Calculated properties

r²SCAN run on Cu3 Ge4 S42 Sc7 W12 in No. 1 finished: formation energy per atom = -1.08 eV per atom
r²SCAN run on Ca2 O8 Ti3 in No. 12 finished: magnetic moment = 0.00 μB per atom
r2SCAN, with independent particles run on Na1 Se4 Y3 in No. 65 finished: film extinction coefficient at 248 nm = 1.03, thin-film refractive index (n) at λ = 248 nm = 2.77
r2SCAN+D4 run on Hg3 O7 S2 in No. 1 finished: calculated density = 5.95 g/cm^3, decomposition energy ΔEd (compound minus competing phases) = 54 meV per atom
r2SCAN+rVV10 run on Br6 Ge1 Na2 Sn1 in No. 146 finished: formation energy per atom = -1.11 eV per atom
r²SCAN run on Ca1 P4 Th3 in No. 221 finished: calculated band gap = 0.00 eV
r2SCAN+rVV10 run on Ba2 O6 Sb1 Sn1 (102) in No. 139 finished: surface energy per unit area = 0.88 J/m2
Meep, on r2SCAN+rVV10 with the gap of HSE06 run on BiWSbO6 in Pca21 finished: wire-grid PER at 193 nm = 30.6 dB, WGP transmittance at 193 nm = 26 %
r²SCAN run on Ba3 Ir1 O9 Sc2 (10-10) in No. 164 finished: surface energy per unit area = 1.29 J/m2
r²SCAN run on delafossite LaCuO2 in R-3m, temperature: 300 finished: max. principal κL (300 K, BTE, r2SCAN) = 20.23 W/(m K), average LTC at room temperature excluding isotope scattering, from r2SCAN Boltzmann transport calculations = 15.21 W/(m K), r2SCAN BTE 4ph share of heat-carrying phonon scattering at room temperature = 17.8 %, mean free path above which phonons carry half of the heat at room temperature (Boltzmann transport, r²SCAN) = 170.5 nm, r2SCAN phonon thermal conductivity in the a direction at room temperature from Boltzmann transport theory = 12.62 W/(m K), BTE-calculated b-direction phonon thermal conductivity κph at room temperature in r2SCAN = 12.62 W/(m K)
r²SCAN run on F5 Li1 Pd1 (20-1) in No. 15 (remark: may be polar) finished: surface energy per unit area = 0.43 J/m2
ensemble Monte Carlo (on r2SCAN's valleys corrected by HSE06, with an input set by hand) run on As1 Ca2 Se2 Y1 in No. 71, bands: hse06, direction: fastest, kelvin: 300, field: 100, length: 50, height: 1.1 (remark: with an input chosen by hand) finished: peak drift velocity vp of electrons = 1.12 10⁷ cm/s, field required for 90% of maximum electron velocity = 91 kV/cm, electron drift velocity at 100 kV/cm = 1.06 10⁷ cm/s, mean electron energy ⟨E⟩ (F = 100 kV/cm) = 0.154 eV, transient electron drift velocity averaged over the initial 50 nm at 100 kV/cm = 1.02 10⁷ cm/s, electron drift mobility in the field direction from Monte Carlo simulation = 140 cm²/(V s)
isotropic Eliashberg theory in r2SCAN run on Nb3 Se2 in No. 139 finished: isotropic Eliashberg Tc = 0.3 K
GW (G₀W₀@r2SCAN) run on Al3 Li4 Nb1 O8 in No. 160, start: r²SCAN finished: calculated band gap = 3.20 eV
r2SCAN+rVV10 run on Au3 Ta1 Te4 in No. 215 finished: shear modulus G = 18 GPa, Young modulus = 45 GPa
r2SCAN+U run on TiV2O6 in P42/mnm finished: incompressibility = 254 GPa